Calculated properties

TiMoSi4 (Amm2) was studied in GGA-PBEsol, where its longest distance from Mo to its first shell of neighbours equals 2.904 Å.